First-principles data

ordered Sn₀.₅Si₀.₅O₂ (P2₁), +3.6% shear deformation between [100] and [010] by PBEsol → elastic strain energy 1.142 meV atom⁻¹, stress in shear 0.682 GPa
CsKSnCl6 (F-43m), -1.6% uniaxial strain along [001] by PBE → elastic strain energy 0.258 meV atom⁻¹, stress along the uniaxial loading direction (positive for tension) -0.159 GPa